## Σ5(670)/(9-20)[001] asymmetric tilt GB in fcc Rh
r²SCAN results
remark: not checked against measurements
interfacial work of separation: 3.88 J m⁻²

## the (10-15)[1-210] symmetric tilt grain boundary in hcp Ti
PBEsol results
remark: not checked against measurements; the work of separation may be too high; may not be converged
interfacial work of separation: 3.70 J m⁻²